Calculations on GeSi3 [P-4m2] (-1.5% biaxial strain in the (001) plane) with PET-OMAD-S (machine-learned potential) yield a strain energy of 3.988 meV per atom and an average in-plane stress (tensile positive) of -2.115 GPa. With PBEsol, we obtain for monoclinic Rb<sub>4</sub>HClBr<sub>2</sub> [#10] (-2% strain applied along the [001] axis) a strain energy of 0.683 meV per atom and a σ (uniaxial, tension positive) of -0.301 GPa. Calculations on monoclinic AgBS<sub>2</sub> [#15] (biaxially strained by -3% in the (001) plane) with rVV10 yield a strain energy of 10.41 meV per atom and an average in-plane stress (tensile positive) of -2.886 GPa. Calculations on zinc-blende MgSe [F-43m] (+3% biaxial strain in the (001) plane) with PET-OMat-S (machine-learned potential) yield a strain energy of 6.154 meV per atom and an average in-plane stress (tensile positive) of 1.239 GPa. With PBEsol, we obtain for B3As2Sb [Imm2] (+1.5% uniaxial strain along [010]) a strain energy of 2.711 meV per atom and a σ (uniaxial, tension positive) of 3.874 GPa. With PET-OMat-S (machine-learned potential), we obtain for zinc-blende magnesium telluride (+2.4% strain applied along the [001] axis) a strain energy of 1.032 meV per atom and a σ (uniaxial, tension positive) of 0.467 GPa. With PET-OMat-S (machine-learned potential), we obtain for tetragonal BaLaS<sub>2</sub>F [#129] (biaxially strained by -0.5% in the (100) plane) a strain energy of 0.332 meV per atom and an average in-plane stress (tensile positive) of -0.420 GPa. Calculations on cubic KSrRhH<sub>6</sub> [#216] (biaxially strained by +1% in the (110) plane) with r2SCAN yield a strain energy of 0.560 meV per atom and an average in-plane stress (tensile positive) of 0.687 GPa. Calculations on monoclinic scandium(III) oxide (+1.5% strain applied along the [001] axis) with rigid-ion Morse (force field) yield a strain energy of 2.598 meV per atom and a σ (uniaxial, tension positive) of 4.812 GPa. Calculations on trigonal ordered Hf<sub>0.2</sub>Zr<sub>0.8</sub>Se<sub>2</sub> [#164] (+2% strain applied along the [11-20] axis) with rVV10 yield a strain energy of 3.102 meV per atom and a σ (uniaxial, tension positive) of 1.888 GPa. Calculations on tetragonal Be<sub>4</sub>CdTe<sub>5</sub> [#119] (-0.8% strain applied along the [001] axis) with GFN1-xTB (tight binding) yield a strain energy of 0.398 meV per atom and a σ (uniaxial, tension positive) of -0.672 GPa. With PBEsol, we obtain for orthorhombic chromium disilicide [#70] (biaxially strained by +3% in the (001) plane) a strain energy of 19.74 meV per atom and an average in-plane stress (tensile positive) of 8.577 GPa. With r2SCAN, we obtain for tetragonal Ag<sub>2</sub>InBS<sub>4</sub> [#82] (biaxially strained by +3% in the (001) plane) a strain energy of 6.931 meV per atom and an average in-plane stress (tensile positive) of 1.791 GPa. Calculations on ZrTiSnS6 [P3m1] (+2% uniaxial strain along [11-20]) with rVV10 (remark: doubtful: the cells may differ in a second way, such as a distortion that only some of them made, so their differences needn't come from the stated change) yield a strain energy of 2.851 meV per atom. With PBEsol, we obtain for monoclinic Ag<sub>2</sub>CdSiSeTe<sub>3</sub> [#8] ((100)-plane biaxial strain: -3.6%, cell clamped out of plane) a strain energy of 23.91 meV per atom and an average in-plane stress (tensile positive) of -3.599 GPa. With PBEsol, we obtain for Sr2ZrTiO6 [C2/m] (-0.8% biaxial strain in the (001) plane) a strain energy of 1.531 meV per atom and an average in-plane stress (tensile positive) of -2.424 GPa. Calculations on trigonal MoRuIrO<sub>6</sub> [#156] ((0001)-plane biaxial strain: +1%, cell clamped out of plane) with PET-OMat-S (machine-learned potential) yield a strain energy of 3.619 meV per atom and an average in-plane stress (tensile positive) of 5.754 GPa. Calculations on rhombohedral Pb<sub>3</sub>Sn<sub>2</sub>S<sub>4</sub>Se [#160] (biaxially strained by +1.6% in the (0001) plane) with PBEsol yield a strain energy of 3.167 meV per atom and an average in-plane stress (tensile positive) of 1.215 GPa. With MACE-MPA-0 (machine-learned potential), we obtain for orthorhombic GaAl<sub>2</sub>N<sub>3</sub> [#44] (+1.5% strain applied along the [001] axis) a strain energy of 1.286 meV per atom and a σ (uniaxial, tension positive) of 2.537 GPa. Calculations on GaAl3Sb3As [Pmm2] (+1.5% biaxial strain in the (100) plane, other dimensions held) with SevenNet-l3i5 (machine-learned potential) yield a strain energy of 4.633 meV per atom and an average in-plane stress (tensile positive) of 1.656 GPa. Calculations on antiperovskite Ca<sub>3</sub>SnO [#221] (biaxially strained by +0.75% in the (111) plane) with PBEsol yield a strain energy of 1.106 meV per atom and an average in-plane stress (tensile positive) of 1.072 GPa. With PET-OMat-S (machine-learned potential), we obtain for tetragonal Ga<sub>2</sub>AlSb<sub>3</sub> [#119] (+1.2% strain applied along the [100] axis) a strain energy of 1.000 meV per atom and a σ (uniaxial, tension positive) of 0.881 GPa. With PBEsol, we obtain for monoclinic ordered Cd<sub>0.4</sub>Zn<sub>0.6</sub>O [#8] (+2.4% strain along [100], no Poisson relaxation) a strain energy of 4.643 meV per atom and a σ (uniaxial, tension positive) of 4.649 GPa. With PBEsol, we obtain for tetragonal CaCu<sub>2</sub>SiS<sub>4</sub> [#121] (+1.6% strain applied along the [100] axis) a strain energy of 0.657 meV per atom and a σ (uniaxial, tension positive) of 0.701 GPa.